DFT results

When an In atom (bonded to 6 O; 3.58 Å from the defect) at an O vacancy holding two H (charge +2; as one H on metal and a hydroxyl; the missing O was bonded to 1 In, 1 Ga and 2 Zn; nearest metals Zn at 1.7 Å, Ga at 2.0 Å, Zn at 2.1 Å, In at 3.0 Å and Ga at 3.4 Å) in amorphous In-Ga-Zn oxide (In:Ga:Zn = 3:1:2) is calculated with LAK on r²SCAN geometries (remark: such values missed their lab check, which had only other elements; a learned potential made the glass; includes a lasting rearrangement of the glass; the sign means little, as η is near 1), the ¹¹⁵In quadrupolar coupling constant C_Q is 304 MHz.
We ran HSE06 on r²SCAN geometries on an In atom (bonded to 5 O at 2.03 to 2.24 Å) in a-InGaZnO4 model prepared by cooling at 270 K/ps (pristine structure from quench run 8) (remark: such values missed their lab check, which had only other elements; a learned potential made the glass) and found that its ¹¹⁵In quadrupolar coupling constant C_Q is -326 MHz.
We ran HSE06 on r²SCAN geometries on an In atom (bonded to 5 O; 3.93 Å from the defect) at an O vacancy holding one H (charge -1; as H on metal; the missing O was bonded to 1 In, 1 Ga and 1 Zn; nearest metals Ga at 1.4 Å, In at 1.8 Å, Zn at 2.2 Å, In at 3.2 Å and Zn at 3.3 Å) in amorphous In-Ga-Zn oxide (In:Ga:Zn = 4:2:3) (remark: such values missed their lab check, which had only other elements; a learned potential made the glass; it may ionize in a larger cell; metals trap two of the electrons, and in HSE06 such forms are almost never as stable as charge +1) and found that its ¹¹⁵In quadrupolar coupling constant C_Q is -261 MHz.
We ran LAK on r²SCAN geometries on an In atom (bonded to 6 O at 2.14 to 2.29 Å) in amorphous In-Ga-Zn oxide (In:Ga:Zn = 2:1:1) (defect-free, quenched sample 5) (remark: such values missed their lab check, which had only other elements; a learned potential made the glass; the sign means little, as η is near 1) and found that its ¹¹⁵In quadrupolar coupling constant C_Q is 90 MHz.